First-principles data

When a (001) slab of ZnSe (zinc selenide) (P4₂/mnm, #136) (12.0-Å-thick slab) is calculated with PBEsol, the E_vac − E_CBM is 3.88 eV. Measurements on ZnSe (cubic, F-43m) find an electron affinity of 4.09 eV.
We ran HSE06 on a Lu-on-Ti substitution (3-fold site) in ε-titanium monoxide (1-in-18 replacement) and found that its electronic density of states near the Fermi level (within about 0.4 eV) is 0.091 states/eV per atom.
We ran HISS on a (100) slab of Li₂EuGeS₄ (I-42m, #121) (13.0-Å-thick slab) and found that its ionization potential (IP) is 6.54 eV.
We ran OFR2 on a Hf-on-Y substitution (next to 12 Si) in Y₂RhSi₃ (P6₃/mmc, #194) (1-in-8 replacement) (remark: doubtful: it includes the strain energy of another functional's geometry) and found that its substitutional energy is 1.09 eV.
We ran PBEsol on a Pb-on-Sb substitution in InSbO₃ (R3m, #160) (1-in-7 replacement) and found that its substitutional energy is 2.04 eV.
We ran r2SCAN on Ti2Pt2CoCu3 (Pm) and found that its calculated density is 11.51 g/cc, its mean NN distance is 2.506 Å, its unit cell dimension a is 4.717 Å, its length of lattice vector b is 4.357 Å, its lattice constant c is 5.162 Å and its conventional unit cell angle β is 90.61 degrees.
When an O-on-P substitution in In₄NPAs₂ (Pm, #6) (1-in-4 replacement) is calculated with BLYP (remark: doubtful: it includes the strain energy of another functional's geometry), the substitutional energy is -1.71 eV.
When the (11-20) surface of Cd3Zn2S2Te3 (R3m) (4.3 Å film) is calculated with r2SCAN, the specific surface energy is 0.19 J/m^2.
We ran r2SCAN on Rh substituting for Co (site 2 of 2) in LaYCo4 (Pmmm) (1 in 16) and found that its electronic density of states near the Fermi level (within about 0.4 eV) is 0.659 states/eV per atom, its spin polarization near the Fermi level is -18.69 %, its net spin magnetization integrated over the cell is 18.08 μ_B and its maximum site-projected spin moment is 1.629 μ_B.
We ran HSE06 on BaMg2PtAu (Fmm2) and found that its electronic density of states near the Fermi level (within about 0.4 eV) is 0.361 states/eV per atom.
We ran r2SCAN on a neutral Cd vacancy (site 3 of 4) in MgCd₄S₃Se₂ (P1, #1) (cell size N_atoms = 30) and found that its average outward breathing displacement of the defect's nearest neighbours is -0.107 Å and its maximum atomic displacement in the host lattice is 0.152 Å.
When RuSn (Cmmm, #65) is calculated with PBEsol, the computed electronic band gap is 0.00 eV.